Simulation summary

Calculations on Cd3Hg2SeTe4 (R3m, #160) ((10-10)-plane biaxial strain: -0.8%) with HISS yield an average volume per atom of 33.1 Å^3/atom.
With PBEsol+SOC, we obtain for C2Mo3Sn2Ti (P3m1, #156) a density of states within about 0.2 eV of the Fermi energy of 0.547 states/eV per atom.
With r²SCAN, we obtain for Fr2AuScBr2Cl4 (I4/mmm) a hole effective mass m_h* harmonically averaged over directions of 0.896 m₀.
With SevenNet-0 (machine-learned potential), we obtain for C4Sc4Zr (I4/m, #87) a K_0 of 137 GPa.
With r2SCAN+rVV10, we obtain for HfS2Te2Zr (P3m1, #156) (remark: without LO-TO splitting) a highest optical phonon frequency at Γ of 296 cm^-1.
Calculations on AgAlSc4Se8 (P-42m, #111) with r²SCAN yield an average volume per atom of 29.0 Å^3/atom.
With DD-RSH-CAM, we obtain for chalcopyrite AgGaTe2 (-2.25% [110] uniaxial strain, lateral dimensions fixed) a calculated band gap of 1.44 eV. Experiment gives unstrained AgGaTe2 (chalcopyrite, I-42d) a band gap of 1.32 eV (direct).
With r²SCAN, we obtain for Sn2SSe3 (P-1) (remark: doubtful) an effective mass of electrons of 0.35 m₀.
With Hartree-Fock, we obtain for Ca2O3Zn (C2/m, #12) an average volume per atom of 12.7 Å^3/atom.
With PET-OMAD-S (machine-learned potential), we obtain for Cd2Rb2S4Sr (C2/m, #12) ((001)-plane biaxial strain: +1%) an average volume per atom of 28.3 Å^3/atom.
With Tersoff (force field), we obtain for B3 OZn (+2.4% [001] uniaxial strain, lateral dimensions fixed) a min. optical phonon freq. at Γ (imag. as negative) of 606.9 cm^-1.
With GGA-PBEsol, we obtain for CoMn7 (Fm-3m, #225) (using the CoNi7 cell parameters) a density of states within about 0.2 eV of the Fermi energy of 1.326 states/eV per atom, a spin polarization near the Fermi level of 1.71 % and a maximum local spin moment of 0.983 Bohr magnetons.